Computed values

According to AM05, a (001) film of Ag8Cu (about 11 Å thick ({311} on the underlying cubic axes)) has a workfunction of 4.07 eV.

At the hybrid DFT (HSE06) level, a (110)-oriented AlCoRh2 surface (space group Fm-3m) (d_slab = 4.2 Å) shows a workfunction of 4.70 eV.

According to DFT (r2SCAN), a (010)-oriented HfNZr2 surface (space group Immm) (d_slab = 10.9 Å) has a workfunction of 3.43 eV.

According to hybrid DFT (HSE06), a (001)-oriented Ge3Zr surface (space group Cmcm) (d_slab = 7.6 Å) has a workfunction of 4.29 eV.

According to hybrid DFT (HSE06), the (001) surface of Pt3Au2Cu4 (space group C2/m) (15.6 Å film) has a workfunction of 5.08 eV.

At the hybrid DFT (HSE06) level, the (001) surface of CaInF6 (space group Fm-3m) (4.3 Å film) shows a workfunction of 10.37 eV.

At the hybrid DFT (HSE06) level, a (100)-oriented Ag2Al6Ga surface (space group C2/m) (d_slab = 4.2 Å) shows a workfunction of 4.42 eV.

At the DFT (r2SCAN) level, a (110) thin film of Al3Rh2Ti (film thickness ~8 Å, plane indexed on the ordered lattice, Ru replacing the outermost Al atoms) (remark: doubtful) shows a workfunction of 4.62 eV.

According to r²SCAN+SOC, a (100)-oriented AlO4W surface (space group Cmmm) (d_slab = 12.7 Å) has a workfunction of 7.23 eV.

According to DFT (PBEsol), a (100)-oriented AgCuW surface (space group I4mm) (d_slab = 10.9 Å) has a workfunction of 4.53 eV.

According to DFT (r2SCAN), a (100)-oriented CoSn4 surface (space group P4/nbm) (d_slab = 12.4 Å) has a workfunction of 4.21 eV.

At the DFT-LDA level, a freestanding sheet of MoSe6V2 (space group C2/m) (2L) shows a workfunction of 5.45 eV.